Simulation summary

O<sub>6</sub>Pb<sub>2</sub>TiZr (P4mm, no. 99) / r2SCAN / theoretical minimum direct band gap: 3.348 eV
MoSi<sub>6</sub>W<sub>2</sub> (C222, no. 21), +1.5% uniaxial strain along [100] / HSE06 / theoretical minimum direct band gap: 0.974 eV